Computed values

Compound & Space group & System & Method & Mean distance from P to 2 O neighbours (for the defect's P) [Å] \\
\hline
ZrSiO4 & I41/amd & P on Si's site next to a vacancy of Zr, charge -3, C2v symmetry & HSE06 at r2SCAN's lattice & 1.498 \\